Compound, Space group, System, Theory, Remark, Result
"the aqueous cleavage of the Zn-O bond of Zn(OH)(H2O)2-OIn(OH)2(H2O) (a cluster model of an oxide of In, Ga, Zn or Sn, such as IGZO or ITO) by water", -, "3 further explicit waters, in pure water, hydrolysis", ωB97M-V/SMD//B3LYP-D4, "this method missed its lab check; includes the metal's uptake of water; the metal may hold too few waters; forms with a further bridge, which can be much lower, were left out", "Gibbs energy of the reactant complex relative to the separated reactants (25 °C) -5.5 kJ/mol; Gibbs energy of the transition state relative to the separated reactants (Zn-O breaks, 25 °C) 28.2 kJ/mol; Gibbs energy of the product complex relative to the separated reactants (25 °C) 11.2 kJ/mol"
fluorinated w-ZnO(101̄0) (11.9 F/nm²), -, "ligand transfer F* + SOCl2 → Cl* + SOFCl, which hands Cl to a top Zn atom (originally bonded to 4 F and 1 O), 1.34 nm² cell", ωB97M-V//r2SCAN+rVV10, "r2SCAN+rVV10 missed its lab check on barriers; the product has a lower form; the surface is metastable, as it has a lower form", "overall barrier (largest rise from any state to a later one, desorption included) 0.75 eV"
dissociation of RuF₂Cl₂⁻ into RuF₂Cl⁻ and Cl in the gas phase, -, -, ωB97M-V//ωB97X-D3(BJ), not checked against measurements, dissociation energy at 0 K 3.52 eV
Pd single atom + V_Se(top) in free-standing 1T-HfSe₂ monolayer, -, where it lands from above, r2SCAN+rVV10, this method missed its lab check, height above the sheet's mid-plane 1.53 Å
tetragonal HfO₄Si, I4₁/amd, "P_Si, net spin 0 μB at charge +1 and 1 μB at charge 0", r2SCAN meta-GGA, "one charge is never the lowest (negative U); the carrier changes its orbital on the way; such barriers missed their lab check, and real ones can be far lower", classical capture barrier from the configuration-coordinate curves (hole capture at charge 0) 1.10 eV
gaseous HfCl3(O2CH), -, name: trichloro(formato)hafnium, PBE0-D3(BJ)//ωB97X-D3(BJ), not checked against measurements, vertical ionization energy 11.12 eV; adiabatic ionization energy 10.41 eV; vertical electron affinity 0.69 eV; adiabatic electron affinity 0.97 eV; anion vertical detachment energy 2.49 eV
bare (111)-oriented copper surface, -, "ordered monolayer of the phosphonic acid C11H25O3P (R-PO(OH)2 → RPO3H* + ½ H2, R = undecyl), 3.64 molecules per nm², 1 per cell", rev-vdW-DF2, -, number of gauche bonds in the tails 0 per cell; mean number of bonds to the surface 3 per molecule; mean bond length from the molecule's O to the surface's Cu 2.15 Å
gas-phase reaction Si3H8 + NH3 → SiH2(SiH3)(NH2) + SiH4, -, -, ωB97M(2)//PBE0-D3(BJ), not checked against measurements, reaction enthalpy at 298 K -38.5 kJ/mol
orthorhombic Sb₂Se₃, Pnma, "Ga_Sb, on the 4c site with 5 Se neighbours at a mean 2.84 Å", DD-RSH-CAM, -, "distance from the Ga atom to its nearest neighbour, Se (charge 0) 2.39 Å; displacement of the Ga atom from the lattice site (charge 0) 0.78 Å; distance from the Ga atom to its nearest neighbour, Se (charge -2) 2.77 Å; displacement of the Ga atom from the lattice site (charge -2) 0.32 Å"
gas-phase negative ion formation via e⁻ + SeI₂ → SeI + I⁻, -, -, r2SCAN-D4//ωB97X-D3(BJ), not checked against measurements, thermochemical threshold energy at 0 K -1.49 eV
complexation reaction [MnF₅(H₂O)]²⁻ + F⁻ = [MnF₆]³⁻ + H₂O in water, -, -, ωB97M-V/SMD//B3LYP-D4 with 12 explicit outer waters, this method missed its lab check; the method's mean absolute error on like measurements is 1.8 log units, log10 of the binding constant at 25 °C -4.2; standard Gibbs energy of reaction at 25 °C 24.2 kJ/mol
gas-phase dissociation GeHMeCl2 → GeHMeCl + Cl, -, -, B2GP-PLYP-D3(BJ)//ωB97X-D3(BJ), not checked against measurements, bond dissociation energy at 0 K 4.17 eV
180° polarization domain wall with (100) as its wall plane in ferroelectric tetragonal PbTi₀.₇₅₀Zr₀.₂₅₀O₃, -, one random arrangement of 180 sites, r2SCAN+rVV10, -, mean bond length of Pb (inside a domain) 2.734 Å; mean bond length of Ti (inside a domain) 1.979 Å; mean bond length of Zr (inside a domain) 2.104 Å; mean bond length of Pb (at the wall) 2.836 Å; mean bond length of Ti (at the wall) 1.981 Å; mean bond length of Zr (at the wall) 2.099 Å
bond scission of adsorbed NH₂N that gives NH₂* and N* on rhodium (111), -, -, rev-vdW-DF2, -, N-N distance in the transition state (breaking bond) 2.00 Å; magnitude of the transition state's imaginary frequency (rigid slab) 407 cm-1; net Bader charge on the adsorbate in the transition state -0.58 e; zero-point correction to the forward barrier -0.07 eV
"W (110), bare", -, "reaction Hf(NMe2)4 → Hf(NMe2)3* + NMe2* (Hf(NMe2)4 = tetrakis(dimethylamido)hafnium) at a full inhibitor layer of pyrrole (bound by pyrrole → C4H4N* + ½ H2; 4.7 per nm²), less one molecule per cell,, 1.48 nm² cell", rev-vdW-DF2//r2SCAN+rVV10, not checked against measurements, "transition-state energy (relative to the separated reactants) 0.85 eV; activation barrier (from the adsorbed state) 1.82 eV; shift of the transition-state energy by the inhibitor (inhibited less uninhibited surface, each at its best site) 3.85 eV; reaction energy (from the separated reactants to the adsorbed products) 0.43 eV"
diamond cubic Si, -, "Al_Si-N_Si complex, charge -1, spin 1/2, about Cs symmetry, nucleus: Si with 4 Si at 2.35 to 2.36 Å, 3.77 Å from the atom with the most spin", r2SCAN on HSE06 geometries, the isotropic part lacks core polarization, isotropic ²⁹Si hyperfine coupling a -32.4 MHz; axial ²⁹Si hyperfine coupling b (A∥ = a + 2b) -3.47 MHz
NO adsorbed on Ir(111) with an O precoverage of 9.7 nm⁻², -, 1.03 nm² cell, RPBE//rev-vdW-DF2, "the same calculation in rev-vdW-DF2 missed its lab check on clean surfaces; the layer rearranges into a higher form than its reference, and a lower one may exist; the search may have missed a lower arrangement of the layer", adsorption energy (negative if bound) -0.91 eV; change in adsorption energy from the clean surface (positive if weaker) 0.64 eV
decomposition of surface-bound Co(PF₂) to Co* and PF₂* on Al/Co-terminated CoAl (110), -, -, optB88-vdW//rev-vdW-DF2, the same calculation in rev-vdW-DF2 missed its lab check, activation barrier from the adsorbed reactant 0.12 eV
α-Al₂O₃, -, "N_O-V_O complex, charge -1, C1 symmetry, local vibrational mode: the only one", RPBE at r2SCAN's lattice, "its lab check passed, but had no case like this", harmonic wavenumber 928 cm-1
"the aqueous cleavage of the Si-Si bond of Si(OH)F-Si on an edge of a ten-atom cage cut from silicon and capped with H, as on a (100) face (a cluster model of silicon) by OH⁻", -, "3 further explicit waters, etchant at 1 mol/L, associative path", LC-ωPBE-D3(BJ)/SMD//B3LYP-D4, this method missed its lab check; the change with temperature is unreliable, "log10 of the Eyring rate per bond in s⁻¹ (80 °C, 1 mol/L of etchant) 3.5"
the reaction H2* + Cl* → HCl* + H* on Si-terminated hexagonal MoSi2(10-11), -, -, optB88-vdW//rev-vdW-DF2, not checked against measurements, reaction energy (each species adsorbed separately) 0.73 eV
monoclinic HfO₂, -, "Al_Hf-N_O complex, charge +3, spin 1/2, on the O site with 3 Hf at a mean 2.08 Å, about C1 symmetry, nucleus: N with 2 O at 1.30 to 1.35 Å, 1 Al at 1.92 Å and 1 Hf at 2.84 Å, part of the defect and with the most spin", DD-PBE0 on HSE06 geometries, -, isotropic ¹⁴N hyperfine coupling a 39.1 MHz; axial ¹⁴N hyperfine coupling b (A∥ = a + 2b) 34.2 MHz; quadrupole coupling eQVzz/h of ¹⁴N 4.79 MHz; net spin on the atom (in its Voronoi cell) 0.564 electrons
"amorphous mixed oxide of indium, gallium and zinc in the atomic proportions 10:1:1", -, "O atom (bonded to 4 In; 3.11 Å from the defect) at an O vacancy holding two H (charge +2; as one H on metal and a hydroxyl; the missing O was bonded to 3 In; nearest metals In at 1.8 Å, In at 2.3 Å, In at 2.3 Å, In at 3.2 Å and In at 3.6 Å)", r2SCAN meta-GGA, "not checked against measurements; a learned potential made the glass; without the cell's charged background, about 0.2 eV higher per unit of positive charge; with the core hole its sign may differ", initial-state O 1s binding-energy shift (relative to its element's mean in the defect-free film) 0.31 eV; initial-state O 1s binding-energy shift (relative to the same atom without the defect) 0.25 eV
a-Ga-Zn-O (cation ratio Ga:Zn = 1:5), -, "O atom (bonded to 2 Ga and 1 Zn; 3.75 Å from the defect) at interstitial H (charge -1; as a hydroxyl; nearest metals Ga at 2.4 Å, Zn at 2.5 Å, Zn at 2.5 Å, Zn at 2.6 Å and Zn at 3.0 Å)", r2SCAN meta-GGA, "such values missed their lab check; a learned potential made the glass; it may ionize in a larger cell; metals trap two of the electrons, and in HSE06 such forms are almost never as stable as charge +1; includes a lasting rearrangement of the glass", quadrupole coupling C_Q of ¹⁷O 4.88 MHz; field-gradient asymmetry η 0.82
amorphous Si₃N₄ slab terminated by NH₂ (4.3 nm⁻²) and NH (4.3 nm⁻²), -, "surface Si atom (bonded to 3 N, and to N of the adsorbate; 1.3 Å below the adsorbate-free surface's top heavy atom) beside intact adsorbed Mo(NMe2)4, coverage 0.86 per nm²", r2SCAN on r2SCAN+rVV10 geometries, "one small patch, and a learned potential made the glass; the surface is metastable, as it has a lower form; partly dissociated, with a bond stretched by over 18%; a bond of the surface opens", "Bader charge of Si (ground state) 3.06 e; Bader charge of Si (with the core hole, counting its charge) 2.95 e"
reaction [Cu(H₂O)₆]²⁺ + C₂H₄N₄ ⇌ [Cu(C₂H₄N₄)(H₂O)₅]²⁺ + H₂O in aqueous solution, -, "ligand, in any protonation state: 3-amino-1,2,4-triazole", PBE0-D3(BJ)/SMD//B3LYP-D4 with no outer waters, the same calculation in ωB97M-V/SMD missed its lab check; the method's mean absolute error on like measurements is 8.8 log units, log10 of the binding constant at 25 °C 6.2
anatase TiO2, I41/amd, La on Ti's site, r2SCAN with HSE06 band edges, less sure for a partly filled d or f shell; the host's gap is unsure; this method missed its lab check, transition level above valence band (+3/-1) 1.07 eV; transition level below conduction band (+3/-1) 2.56 eV
reaction Ru(acac)2(CO)2(g) + 1/2 Si2H6(g) → RuSi(s) + 2 CH3CHO(g) + 2 C2H4(g) + 4 CO(g) + 1/2 H2(g), -, acac: acetylacetonate, rev-vdW-DF2, "this method missed its lab check, putting depositions too far uphill", electronic reaction energy 4.96 eV; reaction free energy with each gas at 1 bar (200 °C) -0.72 eV; reaction free energy with each gas at 1 bar (300 °C) -1.81 eV; reaction free energy with each gas at 1 bar (400 °C) -2.88 eV
gas-phase reaction AlMe2(NHEt) → AlMe2 + NHEt, -, -, a collision-limit estimate on ωB97M(2)//PBE0-D3(BJ), not checked against measurements, log10 of an upper bound on the high-pressure rate constant in s⁻¹ (200 °C) -28.8; log10 of an upper bound on the high-pressure rate constant in s⁻¹ (300 °C) -20.4; log10 of an upper bound on the high-pressure rate constant in s⁻¹ (400 °C) -14.6
"a-InGaZnO₄ (low density, 4.75 g/cc)", -, "In atom (neighbours O at 2.12, 2.15, 2.17, 2.25 and 2.43 Å; H at 1.91 Å; nearest metal Zn at 3.01 Å; 1.91 Å from the defect) at an O vacancy holding two H (charge 0; as two H on metals; the missing O was bonded to 2 In and 1 Ga; nearest metals Ga at 1.7 Å, In at 2.0 Å, In at 2.4 Å, Ga at 3.3 Å and Zn at 3.8 Å)", LAK on r2SCAN geometries, "such values missed their lab check, which had only other elements; a learned potential made the glass", quadrupole coupling C_Q of ¹¹⁵In -194 MHz; field-gradient asymmetry η 0.59
gaseous AlCl3(PH3)⁻, -, "doublet, anion of: trichloro(phosphine)aluminium", ωB97X-D3(BJ), -, highest Hirshfeld spin population on one Cl atom 0.05; Hirshfeld spin population on the phosphine ligand 0.68
amorphous Ga-Zn oxide (Ga:Zn = 1:1), -, "O atom (neighbours Ga at 1.88 Å (which has 4 O), Ga at 1.91 Å (4 O), Ga at 1.92 Å (4 O); 2.91 Å from the defect) at an O vacancy (charge +1; the missing O was bonded to 1 Ga and 2 Zn; nearest metals Ga at 1.6 Å, Zn at 1.6 Å, Zn at 2.5 Å, Ga at 3.3 Å and Ga at 3.3 Å)", r2SCAN meta-GGA, a learned potential made the glass; this form is never the stable one in HSE06, net s spin on the atom (in its PAW sphere) 0.010 electrons; net p spin on the atom (in its PAW sphere) 0.063 electrons